{"formula": "Li₂TaBiO₆", "sg": "R3", "xc": "r²SCAN", "lowest ω_opt(Γ) (< 0 if imaginary) [cm-1]": 162.7, "direction-averaged optical dielectric constant": 5.293, "directionally averaged long-wavelength refractive index": 2.301, "birefringence Δn (ne − no)": 0.082}
{"formula": "In₅Zn", "sg": "Cmmm", "xc": "GGA-PBEsol", "N(E) within ~0.2 eV of EF [states/eV per atom]": 0.443, "direction-averaged ωp [eV]": 10.23, "direction-averaged resistivity scaling figure of merit (ρ0λ) [10⁻¹⁶ Ω m²]": 6.977}
{"formula": "CaSr₃S₄", "sg": "P4/mmm", "case": "-1.5% (100) biaxial strain", "xc": "DD-RSH-CAM", "computed band-gap energy [eV]": 4.11}
{"formula": "BaPdAlGa", "sg": "R3m", "xc": "GGA-PBEsol", "formation energy from the elements [eV/atom]": -0.55}
{"formula": "BaPb₂SrO₄", "sg": "Cmmm", "xc": "MACE-MPA-0 (machine-learned potential)", "bulk modulus [GPa]": 80}
{"formula": "Sn₂ZrSe₅Te", "sg": "Cm", "xc": "rVV10", "formation energy from the elements [eV/atom]": -0.55}
{"formula": "PdAl", "sg": "P2₁3", "case": "+1.5% shear, axes [110] and [001]", "xc": "GGA-PBEsol", "lowest ω_opt(Γ) (< 0 if imaginary) [cm-1]": 130.5}
{"formula": "MgAg₂SnS₄", "sg": "P4̄2m", "case": "-1% (001) biaxial strain", "xc": "HSE", "lattice strain perpendicular to the (001) planes [%]": 1.323}
{"formula": "Ta₂NiIrPt₂Zn₂", "sg": "C222", "xc": "r²SCAN", "atomic volume [A^3/atom]": 14.6}
{"formula": "hydrogen bromide phase III", "case": "at 1.5 GPa", "xc": "HSE06+D3", "longest H–neighbour distance in the first coordination sphere [Å]": 1.445, "(V − V0)/V0 [%]": -19.09}
{"formula": "Ba₂AuAl₂", "sg": "R3̄m", "xc": "HSE12", "elastic stiffness constant C11 [GPa]": 67.26, "elastic stiffness constant C12 [GPa]": 25.72, "elastic stiffness constant C13 [GPa]": 2.75, "elastic stiffness constant C33 [GPa]": 30.60, "elastic stiffness constant C44 [GPa]": -5.56}
{"formula": "Li₂B₂ZrO₆", "sg": "R3̄m", "xc": "optB88-vdW", "computed minimum direct band gap [eV]": 3.121}